DFT results

erbium-doped tetragonal ZrO2 (space group P42/nmc) with Er on 6.25% of its cation sites and compensating vacancies on 1.56% of its O sites, clamped to the polar phase's (111) plane at -2% biaxial strain, in its own lowest orientation, one quasi-random Zr30Er2O63 cell
functional: r²SCAN+rVV10
Z*(Er), mean: 3.99 e
Z*(Zr), mean: 5.41 e
Z*(O), mean: -2.70 e